Within r2SCAN+rVV10, the reaction Ge2H6(g) → Ge2H5* + H* (dissociative adsorption) at two bonded surface atoms (bare Ge and bare Ge) on H-covered Ge(110) surface, apart from the reacting sites (lateral cell area of 1.36 nm²) is found to have a ZPE contribution to the surface reaction barrier Ea, referenced to the adsorbed reactant of -0.03 eV, a ΔZPE of the transition state relative to the separated reactants of -0.03 eV, a zero-point vibrational energy (ZPVE) correction to the adsorption energy of the reactant before it reacts of 0.00 eV and a zero-point correction to ΔE_rxn, from the separated reactants to the product of 0.04 eV.